First-principles data

Within PBEsol ΔSCF on r2SCAN+rVV10 geometries, a surface In atom (bonded to 5 O, and to S of the adsorbate; 0.8 Å below the adsorbate-free surface's top heavy atom; one of 2 alike) beside reacted H2S (split into SH (on In) and H (on O)) on bare bixbyite In2O3(111) (coverage 0.56 per nm²) (remark: its lab check passed, but had no case like this; other products may be lower) is found to have a ΔBE(In 3d5/2) vs. the substrate peak of 0.13 eV.
Within r2SCAN on r2SCAN+rVV10 geometries, one N2 molecule in a-MgAl2O4 (at one cell's bottleneck, in a ring of 3 Al, 2 Mg and 5 O atoms, centred 1.63 Å from the nearest atom of the undisturbed glass, closest contact N to O 2.28 Å) (remark: not checked against measurements; a learned potential made the glass; bonds of the glass change; a lower path may be missing; the gas is partly an ion, which semilocal DFT favours) is found to have a diffusion barrier (highest point on the lowest-barrier path through the glass, relative to the lowest-energy site) of 2.90 eV.
Within CCSD(T)//ωB97X-D3(BJ) (ωB97X-V for some structures), the gas-phase oxygen transfer MoCp(CO)(NO) + N2O → MoOCp(CO)(NO) + N2 (remark: the same calculation in ωB97M-V missed its lab check on transition metals' reaction enthalpies) is found to have a reaction enthalpy ΔHr (298 K) of -309.9 kJ/mol.
Within RPBE ΔSCF on r2SCAN+rVV10 geometries, a Ru atom (in C5H5Ru; bonded to 5 C, and to 3 Rh of the surface) of reacted RuCp2 (split into C5H5Ru (on Rh) and C5H5 (on Rh)) on bare Rh(111) (coverage 1.01 per nm²) (remark: not checked against measurements; other products may be lower; less sure for a transition metal in a compound) is found to have a core-level Ru 3d5/2 binding-energy shift (relative to Ru bonded to 10 C in gaseous RuCp2, after adding the adsorbate-free surface's work function) of -1.00 eV.